Computed values

a-InGaZnO4 obtained at a quenching rate of 270 K ps⁻¹, O atom (bonded to 2 In and 1 Zn; to 2 In and 2 Zn without the defect; 3.62 Å from the defect) at interstitial H (charge +1; as a hydroxyl; nearest metals Zn at 2.4 Å, Zn at 2.6 Å, In at 2.7 Å, Ga at 3.0 Å and In at 3.0 Å); HSE06 on r2SCAN geometries (remark: such values missed their lab check; a learned potential made the glass; includes a lasting rearrangement of the glass); C_Q(¹⁷O) 5.22 MHz